First-principles data

- C₄H₁₂Br₄FeAs (F4̄3m, No. 216), +3% [001]/[110] shear strain: HSE06+D3 (remark: doubtful: the result may have an error that comes from the set-up or the analysis) CBM effective mass 3.41 m_e